Computed values

At the r2SCAN+D3(BJ) level, In2Ga4TeS3Se2 (Cm) (shear strain of +4.5% between the [010] and [001] directions) shows a theoretical smallest direct gap of 1.457 eV.
At the GLLB-SC level, C8H12N4 (P-1) (ε_[001] = +1.2%, uniaxial) shows a theoretical smallest direct gap of 5.136 eV.
According to HSE06, La4N2O3 (C2/m) (+2.4% biaxial strain parallel to (001), zero out-of-plane strain) has a theoretical smallest direct gap of 3.016 eV, an energy relative to the unstrained cell of 12.95 meV/atom and a mean in-plane stress, positive in tension of 4.407 GPa.
According to GW (G₀W₀@r2SCAN), La2Ti2SiO9 (C2/m) has a theoretical smallest direct gap of 4.752 eV.